Simulation summary

According to Meep, on r²SCAN+rVV10 with the gap of HSE06, As1 O6 Sb3 in R3̄m, no. 166 has a wire-grid polarizer extinction ratio at 193 nm of 35.5 dB and a transmission of the wire grid at 193 nm of 24 %.

At the r²SCAN level, Cu7 Ni1 in Fm3̄m, no. 225 shows a magnetization M of 0.00 μB/atom.

According to r²SCAN, the (10-1) surface of CaSiTeO6 in P21/c has an IP of 7.14 eV.

According to r²SCAN, on the structure from r²SCANh, Cd2Sn2GeTe3Se2 in R3m has an optical relative permittivity at the r²SCAN level of 16.48.

According to HSE06, I1 K7 Pd6 Se12 in R3m, no. 160 has an atomic volume of 28.4 Å^3/atom.

At the r²SCAN level, Ni3 Zn1 in Pm3̄m, no. 221 shows an atomic volume of 11.0 Å^3/atom.

At the r²SCAN level, the (100) surface of SiTe2O8 in P2 shows an E_surf of 1.22 J m⁻².

According to r²SCAN+rVV10, CsRbMgGeTe4 in C2 has a max. AOFM for longitudinal acoustic waves of 733.25 10⁻¹⁵ s³/kg, a Brillouin figure (n⁷p²/ρv)_max of 4246 10⁻⁹ m² s/kg, a mean refractive index change per unit pressure of 125.72 10⁻³ per GPa and a max. stress optical coefficient (SOC) of 101.19 per TPa.